First-principles data

crystal & symmetry & theory & energy of formation [eV/atom] \\
\hline
TaGe2 & P6222 & DFT (r2SCAN) & -0.2 \\
Hf3ZrTa4Nb8 & Pm-3m & DFT-PBEsol & 0.1 \\